DFT results

When MgNbPt$_2$ (P4/mmm, no. 123) is calculated with PET-OMat-S (machine-learned potential), the ΔH$_f$ is -0.7 eV per atom.